| Crystal | Space group | System | Method | Remark | Energy relative to the ordered C2/c structure [meV atom⁻¹] |
|---|---|---|---|---|---|
| monoclinic CrHf2N3 | C2/m | C2/m order | DFT-PBE | doubtful: it includes the strain energy of another functional's geometry | 16.99 |
| monoclinic CN2Ti3 | C2/m | Immm order | GFN1-xTB (tight binding) | - | 1.097 |
| monoclinic Pb3Se2Te | C2/m | C2/m order | DFT (LDA) | doubtful: it includes the strain energy of another functional's geometry | -4.193 |